Calculated properties

We ran PBEsol on HgMgO₃Zn [P2/m] and found that its atomic volume is 11.9 Å³/atom.